Calculated properties

ruthenium aluminide (RuAl) [Pm-3m, cubic], substitutional zirconium impurity at the aluminum site (Zr(Al)) by RPBE (remark: not checked against measurements) → formation energy relative to that of Zr's most stable site (extreme Ru-rich limit, where a native defect costs no energy) 0.00 eV, formation energy relative to that of Zr's most stable site (extreme Al-rich limit, where a native defect costs no energy) 0.00 eV, formation energy relative to that of Zr's most stable site (chemical potentials midway between their two extremes) 0.00 eV
TiSi2 [Fddd], Zr on Si's site, with a the shortest axis and c the longest by RPBE (remark: not checked against measurements) → formation energy relative to that of Zr's most stable site (extreme Ti-rich limit, where a native defect costs no energy) 0.29 eV, formation energy relative to that of Zr's most stable site (extreme Si-rich limit, where a native defect costs no energy) 5.33 eV, formation energy relative to that of Zr's most stable site (chemical potentials midway between their two extremes) 2.81 eV